Q: What does r2SCAN+rVV10 give for the band of the O-H stretch of OH bonded to Si (one mode per cell) at the reacting site before the step O-SiMe3* + ZrCp(NMe2)3 → O-Zr(C5H5)(NMe2)2* + SiMe3(NMe2) (earlier: SiMe3(NMe2) binds at O-H and loses NMe2 as HNMe2) on α-cristobalite SiO2(101) with a single-silanol density of 4.9 nm⁻² (cell area 1.6 nm²) (remark: such values missed their lab check in r2SCAN+rVV10)?
A: The band position (harmonic approximation) is 3783 cm⁻¹, the Morse-estimated fundamental ν01 is 3595 cm⁻¹ and the harmonic frequency ω of the deuterated analog (D for H) is 2755 cm⁻¹.

Task: estimate the RPBE result for C diffusion along the coincidence interface of Cu(001) with TiN(001) (surface cell ratio 13:9, misorientation 33.7°, ε1 = 1.5% and ε2 = 1.5% in TiN) (remark: the same calculation in r2SCAN missed its lab check; an idealized interface).
Answer: segregation energy from the Cu lattice interior, most stable bulk site as reference (negative = stable segregation) -1.09 eV

Q: What does PBEsol on r2SCAN+rVV10 geometries give for a free-standing rutile (P42/mnm) TiO2(100) slab with 6 cation layers (2×2 cell, 1 × (O → 2 Cl) on each face, 54 Å² cell) (remark: not checked against measurements; these methods wrongly put other TiO2 phases below rutile)?
A: The energy relative to bulk rutile (P42/mnm) and free HCl and H2O at 0 K is 174.0 meV per cation.

Q: What does r2SCAN on HSE06 geometries give for the C_{P}–v_{P} complex in zinc blende InP (space group F-43m) (charge +1, spin 1/2, about Cs symmetry, nucleus: P with 4 In at 2.53 to 2.58 Å, 2.53 Å from the atom with the most spin) (remark: this charge is never the stable one; the isotropic part lacks core polarization)?
A: The isotropic ³¹P hyperfine coupling constant is 35.7 MHz and the ³¹P anisotropic hyperfine coupling constant b (A∥ = a + 2b) is 14.2 MHz.

Q: What does RPBE//rev-vdW-DF2 give for the elementary step CH3OH(ad) → CH2OH(ad) + H(ad) on acac-modified Rh(111) (ligand density 1.9 nm⁻²) (1.57 nm² cell, acac: acetylacetonate) (remark: the barrier may be too high, as the path starts above the reactants' lowest state)?
A: The forward activation barrier from the adsorbed reactant is 0.79 eV and the Ea of the reverse step, with the products adsorbed apart as the reference is 0.41 eV.

Q: What does PBEsol ΔSCF on r2SCAN+rVV10 geometries give for a surface N atom (bonded to H and 3 Ti, and to Zr of the adsorbate; donating an H bond to Cl; 0.1 Å above the adsorbate-free surface's top heavy atom; one of 3 alike) beside intact adsorbed ZrCl4 on TiN(111), with a full layer of NH in the places of the next N (coverage 1.08 per nm²) (remark: its lab check passed, but had no case like this; an idealized termination)?
A: The N 1s binding energy (referenced to the Fermi level, calibrated to one measured line) is 396.97 eV and the ΔBE(N 1s) vs. the substrate peak is -0.47 eV.

Task: estimate the LAK on r2SCAN geometries result for an O atom (bonded to 1 In, 1 Ga and 1 Zn at 1.83 to 2.04 Å) in amorphous In-Ga-Zn oxide (In:Ga:Zn = 3:2:1) (defect-free, quenched sample 5) (remark: such values missed their lab check; a learned potential made the glass).
Answer: C_Q (e²qQ/h) of ¹⁷O 5.04 MHz

Q: What does B3LYP-D4/C-PCM give for the transition state in the aqueous cleavage of the Hf-O bond of Hf(OH)3-OHf(OH)3 (a cluster model of HfO2) by acid hydrolysis with H3O⁺ (6 further explicit waters, etchant at 1 mol/L, hydrolysis; at this point: Hf-O breaks)?
A: The Hf-O bond distance (bond to the leaving group) is 2.996 Å and the abs(ν_imag) is 76 cm⁻¹.

Task: estimate the HSE06 on r2SCAN geometries result for cleavage along the (111) plane of cubic LiF (space group Fm-3m) (cleaved along a stepped path, lateral cell parameters 5.64 Å, 5.64 Å and 60°) (remark: not checked against measurements; a lower structure may be missing; may depend on the slab's thickness).
Answer: relaxed W_sep (two-surface total, lowest-energy r2SCAN geometry found) 1.554 J/m²

Task: estimate the r2SCAN+rVV10//rev-vdW-DF2 result for Si3H8 on Co/Si-terminated CoSi(100) with 3.4 preadsorbed CO per nm² (surface cell area 1.17 nm²) (remark: the same calculation in rev-vdW-DF2 missed its lab check on clean surfaces; it may split as it lands; the slab's lower magnetic state isn't used).
Answer: adsorption energy, with more negative values meaning stronger binding -2.83 eV

Task: estimate the r2SCAN on r2SCAN+rVV10 geometries result for the adsorbed product of the step OMe* → H2C=O* + H* (earlier: OMe is adsorbed alone) on adsorbate-free Al (111) facet (adsorbed at a surface density of 0.91 × 10¹⁴ per cm²) (remark: the product may have lower forms).
Answer: work function Φ of the adsorbate/substrate system 3.91 eV

Q: What does ωB97M-V/SMD//B3LYP-D4 give for the aqueous cleavage of the Si-Si bond of SiH(OSiH3)2-SiH3 (a cluster model of silicon's native oxide) by water (helped by H3PO4) (3 further explicit waters, etchant at 1 mol/L, associative path) (remark: this method missed its lab check)?
A: The reactant complex (RC) electronic energy relative to infinitely separated reactants is -32.8 kJ/mol, the TS1 electronic energy relative to infinitely separated reactants (Si-O bond forming, H transferring) is 20.7 kJ/mol, the electronic energy ΔE of the addition intermediate referenced to the free reactants is 8.2 kJ/mol, the ΔE_TS2 vs. isolated reactants, Si-Si scission + 2 H transfers is 43.5 kJ/mol and the electronic energy change from the isolated reactants to the product complex is -152.6 kJ/mol.

Task: estimate the HSE06 result for the point defect Br_{Te} in alpha-MoTe2 (remark: this method missed its lab check).
Answer: upper limit of the stable charge-state range 1 e and lowest thermodynamically stable charge state -1 e

Task: estimate the HSE06 result for the H_{i}–H_{i} complex in β-Si3N4 (M_tot = 0 μ_B at q = +2, M_tot = 1 μ_B at q = +1) (remark: one charge is never the lowest (negative U); the pair isn't bound at some charges; one vibration describes it poorly; from an extrapolated curve; such barriers missed their lab check, and real ones can be far lower).
Answer: classical activation energy for electron capture at charge +2, from the CC diagram 0.01 eV

Task: estimate the r2SCAN with half a core hole result for an O atom (neighbours Zn at 1.93 Å (which has 4 O), Zn at 2.04 Å (4 O), Zn at 2.07 Å (4 O), In at 2.18 Å (5 O)) in amorphous In-Zn oxide (In:Zn = 1:5) (defect-free, quenched sample 3, 1 eV broadening, energy scale calibrated to ZnO's measured peak) (remark: such values missed their lab check; a learned potential made the glass).
Answer: photon energy of the 5th of 5 absorption maxima at the oxygen K edge 545.7 eV

Q: What does r2SCAN give for interstitial H paired with C sitting off-centre in the Ni vacancy in orthorhombic NiSi (space group Pnma) (MnP-type structure, 96-site supercell, separation 2.71 Å, 1 shared host neighbour, C with 4 Si and 1 Ni neighbours, H with 3 Ni and 2 Si neighbours)?
A: The shortest hydrogen-nickel distance is 1.67 Å.

Q: What does HSE06 give for O_i near the amorphous SiO2/amorphous InGaZnO4 interface, model 2 (6.3 Å into the amorphous InGaZnO4 from interface 2, bonded to 1 Ga + 1 In + 1 Zn at charge +2, bonded to 1 Ga + 1 In + 1 Zn at charge -2) (remark: one site in one model; the defect moves or rebonds away from this site)?
A: The total spin magnetic moment (q = 0) is 0.00 μB, the d(O–Zn), shortest bond of the O atom, q = 0 is 1.994 Å and the q_IAO(O), charge state 0 is -1.06 e.

Task: estimate the HSE06 on r2SCAN geometries result for a Zn atom (bonded to 4 O; 2.47 Å from the defect) at an O vacancy (charge +2; the missing O was bonded to 1 In and 3 Zn; nearest metals Zn at 2.0 Å, Zn at 2.5 Å, In at 2.5 Å, Zn at 2.9 Å and Zn at 3.2 Å) in underdense amorphous InGaZnO4 of density 4.75 g/cm³ (remark: such values missed their lab check; a learned potential made the glass).
Answer: ⁶⁷Zn C_Q -42.6 MHz

Task: estimate the B3LYP-D4/C-PCM result for the aqueous GeH2(GeH3)-H + NH2O⁻ reaction (Ge–H scission in a cluster model of Ge) (1 M etchant, 3 more waters treated explicitly, associative channel) (remark: this method missed its lab check; ωB97M-V's barriers for Ge and SiGe are far above those from measured etch rates).
Answer: ΔG(lower → upper point) at T = 25 °C using the barrier-determining pair from ωB97M-V 128.8 kJ/mol

Task: estimate the r2SCAN on HSE06 geometries result for the Zr_{Hf}–N_{i} complex in m-HfO2 (charge 0, spin 1/2, about C1 symmetry, nucleus: O with 3 Hf at 2.04 to 2.15 Å, 2.51 Å from the atom with the most spin) (remark: this charge is never the stable one; in a test radical the isotropic part was over 25% off the all-electron value).
Answer: a_iso(¹⁷O) -17.1 MHz and uniaxial hyperfine constant b of the oxygen-17 nucleus (A∥ = a + 2b) -9.64 MHz

Q: What does LAK with a full core hole on r2SCAN geometries give for an O atom (neighbours Ga at 2.01 Å (which has 4 O), In at 2.17 Å (5 O), In at 2.19 Å (6 O), In at 2.22 Å (5 O); 1.63 Å from the defect) at an O vacancy (charge +2; the missing O was bonded to 4 In; nearest metals In at 2.1 Å, In at 2.2 Å, In at 2.2 Å, In at 2.2 Å and Ga at 3.4 Å) in amorphous In-Ga mixed oxide with a molar In-to-Ga ratio of 1:1 (remark: such values missed their lab check; a learned potential made the glass)?
A: The oxygen K-edge absorption threshold shift ΔE relative to the same atom in the absence of the defect is 0.11 eV and the shift in the center of gravity of the O K-edge absorption relative to the same atom without the defect is -0.26 eV.

Q: What does PBEsol ΔSCF on r2SCAN+rVV10 geometries give for a surface N atom (bonded to 3 H and Al; donating an H bond to Br, donating an H bond to N; 0.1 Å above the adsorbate-free surface's top heavy atom) beside reacted HBr (split into Br (with no bond to the surface) and H (on N)) on (10-10)-oriented AlN whose outermost Al atoms each carry one NH2 and whose outermost N atoms each carry one H (adsorbed at a surface density of 1.08 × 10¹⁴ per cm²) (remark: its lab check passed, but had no case like this; other products may be lower)?
A: The binding energy Eb of the nitrogen 1s level with respect to the vacuum level of the surface without adsorbates (calibrated to one measured line) is 403.83 eV and the ΔBE(N 1s) vs. the substrate peak is 2.89 eV.

Q: What does r2SCAN ΔSCF on r2SCAN+rVV10 geometries give for a surface O atom (bonded to Al, and to W of the adsorbate; 0.5 Å below the adsorbate-free surface's top heavy atom) beside the adsorbed product of the step O-H* + WF6 → O-WF5* + HF on a-Al2O3 functionalized with OH at 7.2 groups/nm² (adsorbed at a surface density of 0.90 × 10¹⁴ per cm²) (remark: its lab check passed, but had no case like this; one small patch, and a learned potential made the glass; the surface is metastable, as it has a lower form; the product may have lower forms)?
A: The binding energy Eb of the oxygen 1s level with respect to the vacuum level of the surface without adsorbates (calibrated to one measured line) is 537.07 eV, the ΔBE(O 1s) vs. the substrate peak is 1.04 eV, the initial-state contribution to the O 1s core-level shift relative to the substrate peak is 1.44 eV and the O 1s core-level shift from the substrate line (final-state part only) is -0.40 eV.

Task: estimate the r2SCAN result for heavily boron-doped In2O3 (Ia-3) with 6.25% indium-site substitution (1.9×10²¹ cm⁻³) (periodically repeated neutral dopants, site with 6 O neighbors and point symmetry 1, r2SCAN lattice constants of the pristine host, no SOC) (remark: not checked against measurements; another form is close in energy, and other methods may prefer it).
Answer: ratio of free-carrier concentration in the host bands to dopant concentration 0.00

Task: estimate the r2SCAN result for C on Si's site next to interstitial F in diamond cubic Si (space group Fd-3m) (net spin 1 μB at charge 0 and 0 μB at charge -1, in a metastable form at charge -1) (remark: one charge is never the lowest (negative U); one charge would lose its carrier to a band; this method missed its lab check).
Answer: acceptor level (0/-1) above Ev 0.95 eV and acceptor level (0/-1) below Ec -0.17 eV

Task: estimate the HSE06 result for the point defect Pt_{Mg} in cubic ordered Mg0.75Cd0.25Te (space group P-43m) (chemically ordered alloy).
Answer: closest platinum–tellurium distance, charge state +1 2.59 Å and distance of the Pt atom from the lattice site, charge +1 0.25 Å

Task: estimate the PBEsol result for the band of the Pt-C stretch of CH3 bonded to Pt (2 modes per cell) at the reacting site after the step Pt(MeCp)Me3 → C9H15Pt* + H* (Pt(MeCp)Me3 dissociates at a C-H bond of the ring's methyl) on O/Ir(111) at θ = 1/4 ML, fcc hollow sites, (2×2) (cell area 1.0 nm²) (remark: the product may have lower forms).
Answer: bond length averaged over the stretching bonds 2.046 Å

Task: estimate the PBEsol result for polar orthorhombic (Pca21) ZrO2 with Sr on 6.25% of the cation sites and W on 6.25% of the cation sites (stress-free, one quasi-random Zr28Sr2W2O64 cell) (remark: not checked against measurements).
Answer: ⟨ε∞⟩ 5.57

Q: What does PBEsol on HSE06 geometries give for the point defect Au_{Si} in 3C-SiC (space group F-43m) (3C polytype, charge -1, spin 1, about C3v symmetry, nucleus: Si with 4 C at 1.82 to 1.90 Å, 3.06 Å from the atom with the most spin, mean of 3 alike) (remark: the ground state is unsure; the isotropic part lacks core polarization)?
A: The ²⁹Si Fermi contact term is -4.29 MHz and the ²⁹Si anisotropic HFCC A_aniso (A∥ = A_iso + 2A_aniso) is -0.44 MHz.

Q: What does r2SCAN on r2SCAN+rVV10 geometries give for intact adsorbed SiMeCl3 on adsorbate-free Ru (0001) facet (adsorbed at a surface density of 0.99 × 10¹⁴ per cm²) (remark: at best metastable, as a reacted form is lower)?
A: The work function Φ of the adsorbate/substrate system is 4.11 eV.

Q: What does r2SCAN+rVV10 give for the reaction Cu(Me2amd)* + Cl* + H(Me2amd)(g) → Cu(Me2amd)2* + HCl(g) (Me2amd = N,N'-dimethylacetamidinate) at a top Cu atom (originally bonded to 4 Cl) on CuCl2(001) (1.67 nm² cell) (remark: not checked against measurements; a ligand is more a radical than an anion; a lower magnetic state may exist; a state is an ion pair, not a neutral adsorbed molecule; a state may be metastable; an electron also moves, which the equation doesn't show; its electronic state is in doubt)?
A: The reaction energy of the ligand uptake step is 0.39 eV.

Task: estimate the r2SCAN with half a core hole result for an O atom (neighbours Ga at 1.83 Å (which has 4 O), In at 2.06 Å (5 O), In at 2.11 Å (5 O); 2.66 Å from the defect) at an O vacancy (charge +2; the missing O was bonded to 2 In and 1 Ga; nearest metals In at 2.3 Å, Ga at 2.6 Å, In at 2.8 Å, Zn at 3.0 Å and In at 3.8 Å) in amorphous InGaZnO_x (In/Ga/Zn molar ratio 4/1/1) (remark: such values missed their lab check; a learned potential made the glass).
Answer: oxygen K-edge absorption threshold shift ΔE relative to the same atom in the absence of the defect -0.06 eV and shift in the center of gravity of the O K-edge absorption relative to the same atom without the defect -0.24 eV